Simulation summary

| compound | space group | theory | ε′(633 nm) | imaginary relative permittivity (2nk) at 633 nm |
|---|---|---|---|---|
| SrMgRu2Ge2 | P4mm, #99 | r2SCAN | 5.8 | 13 |
| WPd6Cu5 | Cmmm, #65 | r2SCAN | -9.4 | 39 |